B2 YRh by anisotropic Eliashberg theory in PBEsol -> Tc obtained by solving the anisotropic Eliashberg equations 0.0 K
orthorhombic ruthenium silicide (Ru2Si) (Pnma, #62) by r2SCAN -> volume 13 A^3/atom
ScRu2 (P63/mmc) by r2SCAN+rVV10 -> E_form -0.4 eV/atom
orthorhombic potassium holmium titanium oxide (KHoTi2O6) (Pbcm, #57) by HSE06 (remark: 4f levels left out) -> calculated lowest direct bandgap 4.29 eV
MgZnSi2O6 (Pbca) by r2SCAN -> hole effective mass in the heaviest direction 19.64 m_0, splitting between the top two valence bands at the VBM 0.03 eV, closest approach in energy of the next band to the lowest conduction band in the vicinity of the CBM 0.35 eV, smallest energy separation to the next band among states near the valence band maximum 0.00 eV, energy separation between the CBM and the opposite-spin conduction band edge 0.00 eV, abs(Ev↑ − Ev↓) 0.00 eV
hexagonal iron nickel germanide (FeNiGe) (P63/mmc, #194) by r2SCAN -> D_calc 8.54 g/cm³, ΔE vs. competing phases 52 meV/atom, cohesive energy Ec 4.53 eV/atom, N(EF) 0.47 per eV per atom
cubic intermetallic HfRe2 (Fd-3m, #227) by r2SCAN -> bandwidth of hyperbolic dispersion 0.00 eV, CIE 1976 a,b chroma 1, L* colour parameter 83, a* -1, b* 0.00, lowest principal plasma energy 5.83 eV
cubic BaSrCaMoO6 (F-43m, #216) by HSE06 -> calculated lowest direct bandgap 3.58 eV, D_calc 5.30 g/cm³, ΔE vs. competing phases 37 meV/atom
tetragonal titanium gallium telluride (Ti2Ga4Te) (P4/nmm, #129) by r2SCAN+rVV10 -> E_form -0.5 eV/atom
orthorhombic Nb2BN (Cmcm, #63) by PBEsol -> thermal pressure coefficient at 300 K (PBEsol) 5.18 MPa/K
KSCN (Ima2) by PBEsol -> D_calc 1.86 g/cm³; vs expt.: KSCN (orthorhombic, Pbcm): density 1.886 g/cm³
RbBaBiBr2 (P4/nmm) by r2SCAN+rVV10 -> D_calc 5.40 g/cm³, ΔE vs. competing phases 36 meV/atom, cohesive energy Ec 3.48 eV/atom, N(EF) 0.07 per eV per atom
rhombohedral Ca3Sb2Te2S4 (R-3m, #166) by HSE06 -> calculated bandgap 1.5 eV
monoclinic PbSn(AsO4)2 (C2/m, #12) by r2SCAN -> high-frequency dielectric constant ε∞ 3.57, lowest optical phonon frequency at Γ -27 cm-1, highest zone-centre phonon wavenumber with the longitudinal-optical (LO) correction 938 cm-1
orthorhombic gadolinium tin sulfide (Gd2SnS5) (Pbam, #55) by r2SCAN+rVV10 -> total magnetic moment per atom 0.0 μ_B/atom
rhombohedral intermetallic PdAu3Hg2Tl (R-3m, #166) by PBE -> total magnetic moment per atom 0.0 μ_B/atom